First-principles data

V₂AlC (vanadium aluminum carbide) [P6₃/mmc, No. 194], gold diffusion via vacancies, on Al's site, paired with a vacancy of Al | DFT-r2SCAN | magnetic moment of Au in the lowest-energy state 0 μB | relaxation volume in the lowest-energy state 2.7 Å³ | minimum Au-V distance in the ground state 2.75 angstrom | minimum Au-Al distance in the ground state 2.76 angstrom